Simulation summary

At the PET-OMat-S (machine-learned potential) level, monoclinic Pb2CrSbO6 (C2/m, no. 12) shows a wavenumber of the lowest-lying optical phonon at the Brillouin zone centre (negative if imaginary) of 34.31 cm^-1. According to DFT (PBEsol), Co3NiAl4 (Im-3m) has a wavenumber of the lowest-lying optical phonon at the Brillouin zone centre (negative if imaginary) of 158.2 cm^-1. At the DFT (PBEsol) level, rhombohedral CsRbSrTe2O8 (R3m, no. 160) shows a wavenumber of the lowest-lying optical phonon at the Brillouin zone centre (negative if imaginary) of -64.53 cm^-1, an average ε∞ of 3.131, a direction-averaged n(0) of 1.769 and a birefringence (ne − no) of -0.019. According to EAM (force field), L12 TaCo3 has a wavenumber of the lowest-lying optical phonon at the Brillouin zone centre (negative if imaginary) of 157.7 cm^-1. At the r²SCAN+D3(BJ)-ATM level, tetragonal Cs2MgI2Cl2 (I4/mmm, no. 139) (ε_[100] = -0.75%, uniaxial) shows a wavenumber of the lowest-lying optical phonon at the Brillouin zone centre (negative if imaginary) of 37.48 cm^-1, an average ε∞ of 3.037 and a direction-averaged n(0) of 1.743. At the HISS level, LaAgN (P4/nmm) shows a wavenumber of the lowest-lying optical phonon at the Brillouin zone centre (negative if imaginary) of 77.07 cm^-1. At the SevenNet-l3i5 (machine-learned potential) level, rhombohedral TaNb5N6 (R32, no. 155) shows a wavenumber of the lowest-lying optical phonon at the Brillouin zone centre (negative if imaginary) of 152.4 cm^-1. According to r2SCAN meta-GGA, triclinic BaCu2SiS3Se (P1, no. 1) (constrained to the BaCu2GeS3Se lattice) has a wavenumber of the lowest-lying optical phonon at the Brillouin zone centre (negative if imaginary) of 31.32 cm^-1. At the PET-OMat-S (machine-learned potential) level, Y4PAsBi2 (P2/m) shows a wavenumber of the lowest-lying optical phonon at the Brillouin zone centre (negative if imaginary) of 61.22 cm^-1. According to r2SCAN meta-GGA, rhombohedral CoAlO3 (R-3, no. 148) (constrained to the TiAlO3 lattice) has a wavenumber of the lowest-lying optical phonon at the Brillouin zone centre (negative if imaginary) of 254.8 cm^-1. At the DFT (PBEsol) level, LaCo2Ga2B (P4/mmm) (+2.25% shear strain between [100] and [001]) shows a wavenumber of the lowest-lying optical phonon at the Brillouin zone centre (negative if imaginary) of 109.4 cm^-1. According to DFT (PBEsol), ScBiS3 (R3c) (+1.6% uniaxial strain along [1-100]) has a wavenumber of the lowest-lying optical phonon at the Brillouin zone centre (negative if imaginary) of 54.88 cm^-1. At the r2SCAN meta-GGA level, hexagonal ScAl2 (P6/mmm, no. 191) shows a wavenumber of the lowest-lying optical phonon at the Brillouin zone centre (negative if imaginary) of 147.0 cm^-1. At the DFT (PBEsol) level, tetragonal Li2NaTaS4 (P-42m, no. 111) (+4.5% (001) biaxial strain) shows a wavenumber of the lowest-lying optical phonon at the Brillouin zone centre (negative if imaginary) of 63.74 cm^-1, an average ε∞ of 2.612, a direction-averaged n(0) of 1.616 and a birefringence (ne − no) of -0.081. According to HSE06 hybrid DFT, orthorhombic molybdenum disilicide (Cmcm, no. 63) has a wavenumber of the lowest-lying optical phonon at the Brillouin zone centre (negative if imaginary) of 156.0 cm^-1. According to DFT (PBEsol), hexagonal ScAgGa (P-6m2, no. 187) has a wavenumber of the lowest-lying optical phonon at the Brillouin zone centre (negative if imaginary) of 93.25 cm^-1. At the r2SCAN meta-GGA level, In2AlN2As (P3m1) shows a wavenumber of the lowest-lying optical phonon at the Brillouin zone centre (negative if imaginary) of 26.06 cm^-1. According to DFT (PBEsol), tetragonal BeInAlSe4 (I-4, no. 82) has a wavenumber of the lowest-lying optical phonon at the Brillouin zone centre (negative if imaginary) of 75.85 cm^-1, an average ε∞ of 7.130, a direction-averaged n(0) of 2.670 and a birefringence (ne − no) of -0.034. At the SevenNet-0 (machine-learned potential) level, rhombohedral Ti3S (R-3c, no. 167) (remark: doubtful: it relaxed to a cell whose proportions differ from the given one's by over 8%) shows a wavenumber of the lowest-lying optical phonon at the Brillouin zone centre (negative if imaginary) of 71.72 cm^-1. At the DFT (PBEsol) level, hexagonal W3MoC4 (P-6m2, no. 187) shows a wavenumber of the lowest-lying optical phonon at the Brillouin zone centre (negative if imaginary) of 122.5 cm^-1, a phonon-limited in-plane resistivity ρab at room temperature of 9.635 μΩ-cm, a phonon resistivity ρph parallel to c at room temperature of 12.55 μΩ-cm, a dimensionless electron–phonon coupling λel-ph of 0.157 and a mean free path of electrons at room temperature of 24.02 nm. According to r2SCAN meta-GGA, monoclinic ZrTaSn2S8 (C2/m, no. 12) has a wavenumber of the lowest-lying optical phonon at the Brillouin zone centre (negative if imaginary) of -36.84 cm^-1. According to MACE-MPA-0 (machine-learned potential), orthorhombic Pt3S (Cmcm, no. 63) (remark: doubtful: it relaxed to a cell whose proportions differ from the given one's by over 8%) has a wavenumber of the lowest-lying optical phonon at the Brillouin zone centre (negative if imaginary) of 37.95 cm^-1. According to rVV10, La4Sb2S3 (P-3m1) has a wavenumber of the lowest-lying optical phonon at the Brillouin zone centre (negative if imaginary) of 28.18 cm^-1. At the PET-OMAD-S (machine-learned potential) level, orthorhombic MoNbPd4 (Pmmm, no. 47) shows a wavenumber of the lowest-lying optical phonon at the Brillouin zone centre (negative if imaginary) of 88.12 cm^-1.